Computed values

B2 ruthenium monoaluminide, (110) slab, thickness t = 4.2 Å by DFT-r2SCAN (remark: doubtful: it includes the strain energy of another functional's geometry) -> E_surf 2.54 J/m2
Zr3CN (R3c, #161), neutral carbon-site vacancy, simulation box of 30 atoms by SCAN -> N(E) within ~0.4 eV of EF 0.619 states/eV per atom
Mg2Sn5GeO8 (Pm) by WC -> ΔHf -1.59 eV atom⁻¹
TiF2Br2 (Cmmm, #65) by PBE+D3(BJ) -> atomic volume 24.6 Å3/atom